crystal & symmetry & case & theory & remark & result \\
\hline
SnIr2U2(201) surface & No. 127 & Ir-terminated, with U beneath & r²SCAN & - & work function 3.40 eV \\
CeOI2 & R3m & - & r2SCAN+rVV10 & - & volume 27.2 Å³/atom \\
C20H24N2O14Rb2 & P-1 & (001) surface, ending in H over HO2, from the bulk band edges & r2SCAN+rVV10 & - & electron affinity 3.99 eV \\
Zr0.762W0.238S2 & No. 164 & disordered solid solution & r2SCAN+rVV10 & - & volume 21.7 Å³/atom \\
HfSe2 & R-3m & - & r2SCAN+rVV10 & - & exfoliation energy 16.6 meV/Å²; exfoliation energy 67 meV/atom; exfoliation energy from a better stacking 18.7 meV/Å² \\
sulvanite-type VCu3Se4 & - & Br replacing Se, in the growth environment that most promotes this defect & r2SCAN with HSE06 band edges & - & formation energy with Fermi level at valence band top (charge +1) 0.39 eV; formation energy with Fermi level at valence band top (charge 0) 1.06 eV; formation energy with Fermi level at valence band top (charge -1) 2.35 eV \\
Ti3O3N2 & No. 63 & F replacing O, at (0, 0.04, 0.12), Wyckoff 8f & HSE06 & further charges may be stable & transition level above valence band (+1/0) 2.72 eV; transition level below conduction band (+1/0) 0.01 eV \\
Mg0.75Cu0.25WO4 & No. 13 & disordered solid solution & r²SCAN & - & formation energy -2.43 eV/atom \\